GGA-PBEsol gives Cs3Mn2CrF12 [Amm2] a crystal density of 4.255 g/cc, a mean nearest-neighbor separation of 2.091 Å, a lattice parameter a of 3.927 Å, a lattice parameter b of 16.61 Å, a cell length c of 9.440 Å and a mean bond length between the Mn site and its 6 nearest neighbours of 1.920 Å.
GGA-PBE predicts that La2HgSnO6 [R-3] has a crystal density of 7.418 g/cc, a mean nearest-neighbor separation of 2.180 Å, a lattice parameter a of 6.094 Å, a cell length c of 14.47 Å and a mean bond length between the Hg site and its 6 nearest neighbours of 2.423 Å.
GGA-PBEsol gives monoclinic Ta$_{4}$Co$_{6}$RhCu [#8] a crystal density of 13.53 g/cc, a mean nearest-neighbor separation of 2.468 Å, a lattice parameter a of 8.369 Å, a lattice parameter b of 4.761 Å, a cell length c of 7.664 Å and a conventional-cell β of 90.48 deg.
GGA-PBEsol predicts that cubic Mg$_{2}$CeLa [#225] (-0.5% isotropic strain within the (001) plane) has a crystal density of 4.789 g/cc, a mean nearest-neighbor separation of 3.329 Å, a d$_{min}$(Mg–first shell) of 3.329 Å, a longest Mg bond length in the first coordination shell of 3.329 Å and an ε$_{zz}$ (z normal to the (001) plane) of 0.646 %.
GGA-PBEsol gives tetragonal NbNi$_{2}$Ga [#123] (remark: doubtful) a crystal density of 9.096 g/cc.
GGA-PBEsol gives trigonal In$_{2}$AuP$_{3}$ [#156] a crystal density of 6.086 g/cc, a mean nearest-neighbor separation of 2.469 Å, a lattice parameter a of 4.089 Å, a cell length c of 9.788 Å and a mean bond length between the Au site and its 4 nearest neighbours of 2.414 Å.
r²SCAN predicts that monoclinic Al$_{2}$SiO$_{5}$ [#15] has a crystal density of 3.994 g/cc, a mean nearest-neighbor separation of 1.779 Å, a lattice parameter a of 9.396 Å, a lattice parameter b of 4.670 Å, a cell length c of 6.623 Å and a conventional-cell β of 112.0 deg. Experimentally, Al2SiO5 (β) has a density of 3.25 g/cm³.
PBE+D3(BJ) gives tetragonal zirconium(IV) sulfide [#141] a crystal density of 3.771 g/cc, a mean nearest-neighbor separation of 2.534 Å, a lattice parameter a of 5.060 Å, a cell length c of 10.69 Å and a shortest interatomic distance involving Zr of 2.534 Å. As measured, ZrS2 (C6 (CdI2 type), P-3m1) has a density of 3.87 g/cm³ (298 K).
PBE+D3(BJ) gives hexagonal ZrSSe [#187] a crystal density of 4.887 g/cc, a mean nearest-neighbor separation of 2.640 Å, a lattice parameter a of 3.600 Å, a cell length c of 12.25 Å and a mean bond length between the Zr site and its 6 nearest neighbours of 2.640 Å.
GGA-PBEsol predicts that cubic Mn$_{3}$Ga [#225] (remark: not the ground state) has a crystal density of 8.635 g/cc, a mean nearest-neighbor separation of 2.447 Å, a lattice parameter a of 5.651 Å and a mean bond length between the Mn site and its 8 nearest neighbours of 2.447 Å. As measured, Mn3Ga (D0_3, Fm-3m) has a = 5.91 Å (cubic, out-of-plane parameter, film on V (001)). As measured, Mn3Ga (tetragonal, I4/mmm) has a density of 7184 kg/m³ (300 K, from X-ray cell).
r2SCAN+D3(BJ) gives AuAlO2 [I4mm] (at 8 GPa) a crystal density of 8.024 g/cc, a mean nearest-neighbor separation of 1.934 Å and a mean bond length between the Au site and its 4 nearest neighbours of 2.367 Å.
GGA-PBEsol gives orthorhombic MnWB$_{2}$ [#38] a crystal density of 11.61 g/cc, a mean nearest-neighbor separation of 2.030 Å, a lattice parameter a of 3.003 Å, a lattice parameter b of 3.079 Å, a cell length c of 8.054 Å and a mean bond length between the B site and its 2 nearest neighbours of 1.819 Å.
r²SCAN predicts that orthorhombic ordered Sr$_{0.5}$Ca$_{0.5}$TiO$_{3}$ [#65] has a crystal density of 4.573 g/cc, a mean nearest-neighbor separation of 2.066 Å, a lattice parameter a of 7.660 Å, a lattice parameter b of 7.747 Å, a cell length c of 3.909 Å and a mean bond length between the Ti site and its 6 nearest neighbours of 1.951 Å.
GGA-PBE gives tetragonal WSi2 [I4/mmm] a crystal density of 9.692 g/cc, a mean nearest-neighbor separation of 2.616 Å, a lattice parameter a of 3.231 Å, a cell length c of 7.877 Å and a shortest interatomic distance involving W of 2.631 Å. Experiment gives it a density of 9.9 g/cm³ (300 K) and a = 3.212, c = 7.835 Å (MoSi2 type).
GGA-PBEsol gives Ta [Im-3m] a crystal density of 16.98 g/cc, a mean nearest-neighbor separation of 2.844 Å, a lattice parameter a of 3.283 Å and a mean bond length between the Ta site and its 8 nearest neighbours of 2.844 Å. Experiment gives it a density of 16.6 g/cm³ (cubic) and a = 3.3 Å (bcc, 298 K).
GGA-PBEsol gives cubic In$_{3}$BP$_{4}$ [#215] a crystal density of 4.698 g/cc, a mean nearest-neighbor separation of 2.229 Å, a lattice parameter a of 5.533 Å and a mean bond length between the B site and its 4 nearest neighbours of 2.047 Å.
GGA-PBEsol predicts that orthorhombic Nb$_{3}$VO$_{8}$ [#21] has a crystal density of 5.615 g/cc, a mean nearest-neighbor separation of 1.964 Å, a lattice parameter a of 5.595 Å, a lattice parameter b of 8.654 Å, a cell length c of 5.590 Å and a mean bond length between the V site and its 6 nearest neighbours of 2.002 Å.
GGA-PBEsol gives cubic strontium nickel molybdate [#225] (+1% isotropic strain within the (001) plane) a crystal density of 5.860 g/cc, a mean nearest-neighbor separation of 2.089 Å, a d$_{min}$(Sr–first shell) of 2.766 Å, a longest Sr bond length in the first coordination shell of 2.790 Å and an ε$_{zz}$ (z normal to the (001) plane) of -0.796 %.
GGA-PBE predicts that Al3Sb2P [I-4m2] has a crystal density of 3.670 g/cc, a mean nearest-neighbor separation of 2.564 Å, a lattice parameter a of 4.240 Å, a cell length c of 17.89 Å and a mean bond length between the P site and its 4 nearest neighbours of 2.469 Å.
GGA-PBE gives orthorhombic TiTaO$_{4}$ [#31] a crystal density of 7.062 g/cc, a mean nearest-neighbor separation of 1.979 Å, a lattice parameter a of 3.013 Å, a lattice parameter b of 9.578 Å, a cell length c of 4.772 Å and a mean bond length between the Ta site and its 6 nearest neighbours of 2.037 Å.
GGA-PBE predicts that TaCuAl2 [I4/mmm] has a crystal density of 7.945 g/cc, a mean nearest-neighbor separation of 2.696 Å, a lattice parameter a of 3.812 Å, a cell length c of 8.585 Å and a mean bond length between the Cu site and its 12 nearest neighbours of 2.812 Å.
GGA-PBE predicts that h-scandium mononitride (initial structure: wurtzite) has a crystal density of 3.604 g/cc, a mean nearest-neighbor separation of 2.154 Å, a lattice parameter a of 3.731 Å, a cell length c of 4.507 Å and a shortest interatomic distance involving Sc of 2.154 Å. In the lab, ScN (cubic, Fm-3m) shows a density of 4.21 g/cm³ (theoretical density).
GGA-PBE gives rhombohedral ordered In$_{0.2}$Sc$_{0.8}$N [#160] a crystal density of 4.056 g/cc, a mean nearest-neighbor separation of 2.118 Å, a lattice parameter a of 3.489 Å, a cell length c of 42.48 Å and a mean bond length between the Sc site and its 4 nearest neighbours of 2.122 Å.
LDA predicts that cubic Sn$_{4}$Ge$_{3}$C [#215] has a crystal density of 6.029 g/cc, a mean nearest-neighbor separation of 2.392 Å, a lattice parameter a of 5.790 Å and a Sn-site bond distance averaged over the first neighbor shell of 2.270 Å.